{"compound": "MnFe3N4", "space_group": "No. 115", "system": "transition: Curie", "method": "r2SCAN meta-GGA", "energy of the disordered local moment (DLM) state above the ordered state [meV per spin]": 176, "retention of local moment size upon spin disordering [%]": 99, "pressure change on spin disordering [GPa]": 0.8}